Within PET-OMAD-S (machine-learned potential), InGaPAs in Pmm2 is found to have a ΔEf of -0.25 eV per atom.
Within DFT-PBEsol, a neutral Ga interstitial in Ga6N4PAs in P3m1, trigonal (36-atom cell) is found to have a calculated E_gap (HOMO-LUMO) of 0.000 eV.
Within DFT-PBEsol, BaScAuS3 in Cmcm, orthorhombic is found to have a hole conductivity effective mass (directional harmonic mean) of 0.609 m_e, a Hill shear modulus of 33.15 GPa, a Hill Young's modulus EH of 84.68 GPa, a Poisson's ratio from the Hill-averaged bulk and shear moduli of 0.277 and a longitudinal wave speed cL in a polycrystal of 4.220 km/s.
Within DFT (LDA), the (010) facet of Ni2GaP in P21/c, monoclinic (8.4 Å film) (remark: doubtful: it includes the strain energy of another functional's geometry) is found to have a surface energy per unit area of 1.71 J/m^2.
Within MS0, CrRu3 in P63/mmc, hexagonal is found to have a mean atomic volume of 12.9 Å³ per atom.
Within HSE12, the (010) surface of SrAuSbTe3 in P21/m (11.0 Å film) is found to have a calculated VBM–CBM gap of 1.45 eV.
FeCo7Pd4 in P3m1, trigonal was studied in vdW-DF-cx, where its density of states within about 0.4 eV of the Fermi energy equals 1.086 states/eV per atom, its DOS spin polarization near EF equals -54.05 % and its largest local magnetic moment (spin contribution) equals 2.484 μ_B.
Within HSEsol, Mg substituting for Sn (site 1 of 3) in Sn3Si11C2 in P3m1 (1 in 9) is found to have a density of states within about 0.4 eV of the Fermi energy of 0.073 states/eV per atom.
Within PET-OMat-S (machine-learned potential), Sb substituting for Te (site 1 of 3) in Mo2V2S5Te3 in P3m1 (1 in 9) (remark: doubtful: it includes the strain energy of another functional's geometry) is found to have a substitutional energy of 0.70 eV.
Pb7S2Se2Te3 in P-1 was studied in r2SCAN+rVV10, where its ΔEf equals -0.60 eV per atom.
Within DFT-r2SCAN, Cs substituting for Ba (next to 8 As and 6 Pd) in Ba2Pd3As3 in Immm (1 in 8) is found to have a substitutional energy of 2.85 eV.
The neutral C interstitial in Pd3AgZn in C2/m, monoclinic (30-atom cell, from the pure elements) was studied in r2SCAN+D3(BJ), where its formation enthalpy equals 1.96 eV.
Ti substituting for Mn in YMn6Sn6 in P6/mmm (1 in 18) was studied in DFT-r2SCAN (remark: doubtful), where its cell parameter a equals 5.677 Å, its length of lattice vector c equals 9.191 Å, its average distance from the impurity site to the 10 nearest atoms equals 2.858 Å and its per-atom volume change ΔV/V0 equals 0.158 %.
A neutral Cr-on-Ni antisite in Cr2NiB2 in P4/mbm (40-atom cell) was studied in r2SCAN+rVV10, where its density of states within about 0.4 eV of the Fermi energy equals 0.660 states/eV per atom.
Within DFT-HSE06, substitutional In on the Sn site (site 2 of 3) in Pb3Sn3SSe5 in P3m1, trigonal (1 in 12) (remark: doubtful: it includes the strain energy of another functional's geometry) is found to have a substitutional energy of 0.21 eV.
Br substituting for Te in Hf5Te4 in I4/m (1 in 12) was studied in PET-MAD-S 1.6 (machine-learned potential), where its substitutional energy equals 0.83 eV.
Within rev-vdW-DF2, the (100) facet of Ni3Ge in I4/mmm, tetragonal (7.2 Å film) is found to have a calculated VBM–CBM gap of 0.00 eV.
Within r2SCAN-L, ScZrRu2 in Fm-3m, cubic (remark: doubtful: it includes the strain energy of another functional's geometry) is found to have a ΔEf of -0.68 eV per atom.
Within DFT-r2SCAN, Ti3C in Immm, orthorhombic is found to have a ΔEf of -0.53 eV per atom.
A nanosheet of Ge3AsP2 in C2/m, monoclinic (1 layer) was studied in HSE06+D3(BJ), where its calculated VBM–CBM gap equals 2.44 eV.
Within SOGGA, the (110) facet of TiRuO3 in P21/m, monoclinic (10.8 Å film) (remark: doubtful: it includes the strain energy of another functional's geometry) is found to have a surface energy per unit area of 1.11 J/m^2.
The (010) facet of MgY2Te4 in C2/m, monoclinic (8.5 Å film) was studied in DFT (LDA), where its ionization potential equals 5.82 eV.
Within DFT-PBEsol, substitutional Bi on the Hf site (site 3 of 5) in Hf5ZrV2N8 in P4mm, tetragonal (10% Bi) (remark: doubtful) is found to have a cell parameter a of 3.169 Å, a length of lattice vector c of 17.81 Å, an average distance from the impurity site to the 6 nearest atoms of 2.295 Å and a per-atom volume change ΔV/V0 of 2.982 %.
Within PBEsol+U, Ba2Lu2CuAgS6 in Amm2, orthorhombic is found to have a hole conductivity effective mass (directional harmonic mean) of 0.521 m_e.
Within DFT-HSE06, a neutral vacancy on the Al sublattice (site 1 of 2) in AlSeO4F in P-1, triclinic (28-atom cell, from the pure elements) (remark: doubtful: it includes the strain energy of another functional's geometry) is found to have a formation enthalpy of 16.07 eV.
Within rev-vdW-DF2, a nanosheet of tolbachite (cupric chloride) (2 layers) is found to have a magnetic moment per atom of 0.31 Bohr magnetons per atom.
Within DFT-PBEsol, Cd3PbSSeTe2 in Fmmm, orthorhombic is found to have a density of states within about 0.4 eV of the Fermi energy of 0.227 states/eV per atom.
Within DFT-r2SCAN, In2AlN3 in I-4m2, tetragonal is found to have a mean atomic volume of 13.7 Å³ per atom.
Within DFT-r2SCAN, the (10-10) facet of Y2RuIn3 in P63/mmc, hexagonal (10.0 Å film) is found to have an E_vac − EF of 3.45 eV.
Within r2SCAN+SOC, a neutral Ti vacancy (site 2 of 3) in Ti5Pt4Pd in P4/mmm (40-atom cell, from the pure elements) (remark: doubtful: it includes the strain energy of another functional's geometry) is found to have a formation enthalpy of 2.27 eV.
Within PET-OMat-S (machine-learned potential), Sc6MnAs2 in P-62m is found to have a Hill shear modulus of 41.62 GPa, a Hill Young's modulus EH of 104.5 GPa, a C11 of 123.2 GPa, a C12 of 50.35 GPa, a C13 of 49.39 GPa and a C33 of 98.78 GPa.
Within r2SCAN+D3(BJ), the (100) facet of Y4CS3 in I4/mmm, tetragonal (8.1 Å film) is found to have a surface energy per unit area of 0.89 J/m^2.